DFT results

N-adatom-decorated GaN(0001)-(2×2) covered with H apart from the reacting site, reaction C2H5* + H* → C2H6(g) (recombinative desorption) at an adatom and the nearest rest atom (N-C2H5 and Ga-H), in-plane supercell area 1.05 nm² by HSE06-D3(BJ)//r2SCAN+rVV10 (remark: not checked against measurements; the reference surface relaxed to a lower form) → reaction energy (to the separated products) 2.30 eV, reaction energy (to the adsorbed products, before desorption) 1.82 eV, desorption energy of the gaseous product 0.48 eV
substitutional hydrogen on an oxygen site (H_O) in amorphous InGaZnO₄, EF at the CBM, chemical potentials referenced to ½O₂ and ½H₂ by HSE06 (relaxed in HSE06) (remark: a learned potential made the glass; not checked against measurements) → standard deviation over sites of the formation energy (charge +1) 0.33 eV
gas-phase reaction CHCCHCCCHCHO → CHCCHCCCHCO + H by a collision-limit estimate on PBE0-D3(BJ) with Lindemann falloff (remark: not checked against measurements) → log10 of an upper bound on the rate constant in s⁻¹ (300 °C, in 100 Pa of N2) -9.6
unimolecular gas-phase decomposition of ZrF(OH)₂ to ZrF(OH) + OH by r2SCAN-D4//ωB97X-D3(BJ) (remark: not checked against measurements; a ground state's spin is unsure) → bond dissociation energy at 0 K 5.60 eV
clean W(110) surface, reaction HfCp(NMe2)3 → C11H22HfN3* + H* (by C-H scission; HfCp(NMe2)3 = (cyclopentadienyl)tris(dimethylamido)hafnium) at a full inhibitor layer of aniline (bound by aniline → C6H6N* + ½ H2; 2.0 per nm²), 1.48 nm² slab cell, gas phase at 10 Pa by transition-state theory on r2SCAN+rVV10 (remark: not checked against measurements; assumes that the H is carried off; its electronic state is in doubt; with estimated vibrations) → log10 of the net rate per site in s⁻¹, ignoring competing reactions (150 °C) 0.2, log10 of the net rate per site in s⁻¹, ignoring competing reactions (250 °C) -1.2, log10 of the net rate per site in s⁻¹, ignoring competing reactions (350 °C) -2.1
(0001) slab in vacuum with 3 cation layers cleaved from bulk wurtzite ZnO (space group P6_3mc), 2 H⁺ on the negative surface balanced by as many OH⁻ on the positive surface, adsorbed in a 36 Å² (2×2) cell by one-shot HSE06 on r2SCAN+rVV10 orbitals and geometries (remark: not checked against measurements; sensitive to the arrangement of H; the k-mesh can miss a band edge) → ionisation energy (polarization's positive face) 5.25 eV, ionisation energy (polarization's negative face) 6.08 eV, electron affinity (polarization's positive face) 2.25 eV, electron affinity (polarization's negative face) 3.08 eV, calculated band gap (counting any surface states) 3.01 eV
amorphous Al2O3 with 7.2 OH per nm², reaction Ru(tmm)(CO)3 → Ru(tmm)(CO)2* + CO (Ru(tmm)(CO)3 = tricarbonyl(trimethylenemethane)ruthenium) at a full inhibitor layer of bis(dimethylamino)dimethylsilane (bound by SiMe2(NMe2)2 + H* → SiC4H12N* + C2H7N; 1.8 per nm²), less one molecule per cell,, 1.11 nm² cell by optB88-vdW//r2SCAN+rVV10 (remark: not checked against measurements; an unconfirmed saddle; one patch of a glass that a learned potential made; the slab has a lower form) → transition-state energy (relative to the separated reactants) 0.57 eV, activation barrier (from the adsorbed state) 1.54 eV, shift of the transition-state energy by the inhibitor (inhibited less uninhibited surface, each at its best site) 0.00 eV
OH-terminated amorphous SiO₂ (4.1 OH nm⁻²), band of the O-H stretch of hydrogen-bonded OH bonded to Si (the 3rd highest in wavenumber of 3 such; one mode per cell) at the reacting site after the step O-H* + Hf(NEtMe)4 → O-Hf(NEtMe)3* + HNEtMe, 1.5 nm² per periodic cell by rev-vdW-DF2 (remark: not checked against measurements; one small patch, and a learned potential made the glass; the product may have lower forms) → infrared intensity (per cell, field normal to the surface) 400 km/mol
amorphous Ga-Zn-O with Ga:Zn = 1:1, Zn atom (neighbours O at 1.88, 2.03, 2.03 and 2.06 Å; H at 2.00 Å; nearest metal Ga at 2.78 Å; 2.0 Å from the defect) at interstitial H (charge 0; as H on metal; nearest metals Zn at 1.7 Å, Zn at 2.0 Å, Ga at 3.0 Å, Ga at 3.1 Å and Ga at 3.1 Å) by HSE06 on r2SCAN geometries (remark: a learned potential made the glass; this form is never the stable one in HSE06) → net s spin on the atom (in its PAW sphere) -0.008 electrons, net p spin on the atom (in its PAW sphere) -0.002 electrons, net d spin on the atom (in its PAW sphere) 0.039 electrons
Al(CH3CH(CH2)CH3)3 adsorbed on Al/Ni-terminated NiAl(110) precovered with 7.3 CO per nm², slab cell with a surface area of 1.64 nm² by RPBE//rev-vdW-DF2 (remark: a rough estimate, and no saddle) → energy to press the molecule through the layer, relative to the gas 2.57 eV
beta-Ga₂O₃, substitutional Mg on the Ga site, most stable configuration of each charge state by HSEsol (remark: not checked against measurements) → relaxation volume (charge -1, Fermi level at the valence band top) 3.0 Å³, relaxation volume (charge -1, Fermi level at the conduction band bottom) -4.1 Å³, slope of the formation energy with tensile biaxial strain in the (001) plane (charge -1, Fermi level at the valence band top) -52 meV/%, slope of the formation energy with tensile strain under uniaxial stress along [100] (charge -1, Fermi level at the valence band top) -14 meV/%
RuAl (Pm-3m), free-standing 1.04 nm thick (100) film, 7 atomic layers, both faces Al-terminated, with 5.6 Cl atoms/nm² adsorbed in an ordered layer on the top face, 300 K, current along [010] by PBEsol on rescaled r2SCAN geometries (remark: not checked against measurements) → ballistic conductance per width (Fermi level shifted by -0.2 eV) 12.5 G₀/nm, ballistic conductance per width (Fermi level shifted by -0.1 eV) 11.9 G₀/nm, ballistic conductance per width (Fermi level shifted by +0.1 eV) 8.34 G₀/nm, ballistic conductance per width (Fermi level shifted by +0.2 eV) 7.54 G₀/nm
free-standing Hf₀.₅Zr₀.₅O₂ slab (parent phase: polar orthorhombic Pca21, orientation: (101), cation layers: 8), c as the polar axis, Hf and Zr alternating plane by plane, 37 Å² slab cell with 2 × (F replacing O on its negative face plus F⁻ added on its positive face) by PBEsol on r2SCAN+rVV10 geometries (remark: not checked against measurements; includes the effect of the field from its faces' net charge; it may have no barrier to the lower form; only metastable) → excess energy per surface area (mean of both faces, relative to the crystal and free HF and H2O at 0 K) 0.716 J/m², energy relative to the bulk monoclinic (P21/c) phase and free HF and H2O at 0 K 260.8 meV per cation, energy change from the bare film (per pair of charges put on the faces, taking up HF and giving off H2O, negative if favorable) -2.563 eV
tetragonal molybdenum nitride Mo₂N (I4₁/amd), Cu diffusion by exchange with a vacancy, on the Mo sublattice, in a pair with one Mo vacancy by HSE06 on r2SCAN geometries (remark: not checked against measurements; the host's order may not be its lowest; the perfect host can distort, which makes this less sure; a hybrid on so coarse a k-mesh is unreliable in a metal; activation energies built on it missed their lab check) → migration barrier (in all three dimensions) 2.83 eV
amorphous In-Zn-O with In:Zn = 5:1, In atom (with a share of the trapped electrons; neighbours O at 2.14, 2.16, 2.20 and 2.34 Å; nearest metal In at 3.08 Å; 3.84 Å from the defect) at interstitial H (charge -1; as a hydroxyl; nearest metals In at 2.7 Å, In at 2.8 Å, In at 2.8 Å, In at 2.8 Å and In at 2.9 Å) by DFT-r2SCAN (remark: a learned potential made the glass; metals trap two of the electrons, and in HSE06 such forms are almost never as stable as charge +1; includes a lasting rearrangement of the glass) → gain of s electrons in the atom's sphere (relative to the same atom without the defect) 0.11
amorphous Si₃N₄, surface groups: 4.3 NH₂/nm² + 4.3 NH/nm², reaction BuNH2 → C4H11N* (in which the surface's N-Si bond parts; BuNH2 = butylamine), 1.16 nm² slab cell, gas phase at 10 Pa by transition-state theory on optB88-vdW//r2SCAN+rVV10 (remark: r2SCAN+rVV10 missed its lab check on sticking probabilities; its edge-sharing tetrahedra may be unusually reactive; one patch of a glass that a learned potential made; other bonds change too; the slab has a lower form) → log10 of the reverse rate constant in s⁻¹ (250 °C) -1.5
gas-phase reaction Al(N(CH3)2)2(iPr-amd) → Al(CH3CH(CH3)NC(CH3)NCHCH3)(N(CH3)2)2 + CH3, iPr-amd: N,N'-diisopropylacetamidinate by RPBE//PBE0-D3(BJ) (remark: not checked against measurements) → reaction enthalpy at 298 K 259.6 kJ/mol
SiCl₃F* -> SiCl₃* + F* on PtSi(011) with Si termination, in the b < a < c setting by r2SCAN+rVV10//rev-vdW-DF2 (remark: the same calculation in rev-vdW-DF2 missed its lab check) → activation barrier from the adsorbed reactant 0.99 eV, energy of the transition state relative to the gas-phase reactant 0.57 eV
Ir(C₂H₄)F₅ adsorbed on the Ir(111) surface by rev-vdW-DF2 → net Bader charge on the adsorbate -0.97 e, work function change on adsorption (one adsorbate per 1.03 nm²) 0.34 eV, highest harmonic wavenumber of the adsorbate 3139 cm-1
Si + O⁻ dissociation channel of gas-phase SiO⁻ by ωB97M-V//ωB97X-D3(BJ) (remark: not checked against measurements; more diffuse functions might bind the anion more) → dissociation energy at 0 K 6.78 eV
gas-phase abstraction Ir(acac)(cod) + OH → Ir(CH3C(O)CHC(CH2)O)(cod) + H2O, acac: acetylacetonate, cod: 1,5-cyclooctadiene by ωB97M-V//ωB97X-D3(BJ) (remark: this method missed its lab check on activation energies; part of the path wasn't followed, so the barrier may be higher) → activation enthalpy at 298 K (from separated reactants, doublet path) -33.0 kJ/mol
orthorhombic palladium germanide PdGe (Pnma), [010](101) slip, interplanar spacing at the slip plane 1.60 Å, lattice parameters b < a < c by RPBE on r2SCAN geometries (remark: not checked against measurements) → unstable stacking fault energy (relaxed only along the normal) 745 mJ/m²
clean Si(100)-p(2×2) with buckled dimers, reaction PH2(tBu) → PH2* + tBu* (PH2(tBu) = (tert-butyl)phosphine), 1.18 nm² slab cell, gas phase at 10 Pa by transition-state theory on rev-vdW-DF2//r2SCAN+rVV10 (remark: this method missed its lab check on sticking probabilities; a higher saddle may lie on the way; a lower path may exist; with estimated vibrations) → log10 of the rate constant of the reaction from the adsorbed state in s⁻¹ (250 °C) -0.7
the gas-phase reaction SiCl(CH3)3 + Si(OH)2(OSiH3)2 → Si(CH3)3(OSi(OH)(OSiH3)2) + HCl, second reactant: a molecular model of a geminal silanol; surface modeled: silica by r2SCAN-D4//ωB97X-D3(BJ) (remark: not checked against measurements) → activation enthalpy at 298 K (from separated reactants, singlet path) 95.7 kJ/mol
hydroxylated m-HfO₂(001) with 7.6 bridging OH groups per nm², reaction O-H* + (O)2Hf(NMe2)2* → (O)3Hf(NMe2)* + HNMe2 (later ligand exchange; following O-H* + Hf(NMe2)4 → O-Hf(NMe2)3* + HNMe2 and then O-H* + O-Hf(NMe2)3* → (O)2Hf(NMe2)2* + HNMe2; the grafted Hf is bonded to three O of the surface), in-plane supercell area 1.06 nm² by rev-vdW-DF2//r2SCAN+rVV10 (remark: r2SCAN+rVV10 missed its lab check on barriers; may be largely strain) → activation barrier 0.60 eV, reverse barrier (from the adsorbed products) 1.13 eV, overall barrier (largest rise from any state to a later one, desorption included) 1.07 eV
complex formed between CH₃CH₂OH and Si(OCH₃)(OSiH₃)₃ in the gas phase before they react to yield Si(OH)(OSiH₃)₃ and CH₃CH₂OCH₃, singlet; second reactant: a molecular model of a methoxy group; surface modeled: silica by ωB97X-D3(BJ) → C-O distance (bond that the reaction forms) 3.78 Å, C-O Mayer bond order (bond that the reaction forms) 0.00
P42/nmc-phase Hf₀.₅Zr₀.₅O₂ whose cation sites are 12.5% Cr and whose O sites are 3.12% vacant, the vacancies compensating the dopant, unstressed, disorder represented by a single Hf₁₄Zr₁₄Cr₄O₆₂ quasirandom cell by r2SCAN+rVV10 (remark: the tetragonal cell is distorted, and is tetragonal only on average) → effective coordination number of O 3.3, mean bond length of O 2.118 Å
gaseous InMe(dmp), name: (3-dimethylaminopropyl)(methyl)indium by ωB97M-V without VV10//ωB97X-D3(BJ) → dipole moment 3.51 D
gaseous tetramethylgermane (GeMe4), Ge atom (bonded to 4 C), isolated molecule by r2SCAN ΔSCF on r2SCAN+rVV10 geometries (remark: a 3p hole stands in for the 3d one) → core-level Ge 3d5/2 binding energy (from the vacuum level, calibrated to one measured line) 35.38 eV, core-level Ge 3d5/2 binding-energy shift (relative to Ge bonded to 4 H in gaseous GeH4) -1.47 eV, initial-state part of the Ge 3d5/2 shift (relative to Ge bonded to 4 H in gaseous GeH4) -0.84 eV, final-state (screening) part of the Ge 3d5/2 shift (relative to Ge bonded to 4 H in gaseous GeH4) -0.63 eV
freestanding anatase (I41/amd) TiO₂ (112) slab with 6 cation layers, with 4 adsorbed H₂O per face in a 29 Å² surface unit cell by r2SCAN+rVV10 (remark: not checked against measurements) → change from the bulk in the spacing between cation layers 1 and 2 (counted from the surface, mean of both faces) -0.6 %, change from the bulk in the spacing between cation layers 2 and 3 (counted from the surface, mean of both faces) 0.3 %, change from the bulk in the spacing between cation layers 3 and 4 (counted from the surface, mean of both faces) -0.1 %
an extra C atom in amorphous Ta2N, in one cell, at the most stable site, with nearby atoms Ta 2.12, Ta 2.16, Ta 2.18, Ta 2.20, Ta 2.27, Ta 2.42 Å away, without zero-point energy by RPBE on rescaled r2SCAN geometries (remark: not checked against measurements; a learned potential made the glass) → solution energy at the most stable site (per atom, from diamond) -0.99 eV
amorphous In-Ga-Zn oxide (In:Ga:Zn = 5:1:6), In atom (bonded to 6 O; 3.95 Å from the defect) at interstitial H (charge -1; as H on metal; nearest metals Zn at 1.7 Å, Zn at 1.8 Å, Zn at 2.7 Å, Zn at 3.1 Å and Zn at 3.2 Å) by LAK on r2SCAN geometries (remark: such values missed their lab check, which had only other elements; a learned potential made the glass; usually not the lowest form at this charge) → quadrupole coupling C_Q of ¹¹⁵In 295 MHz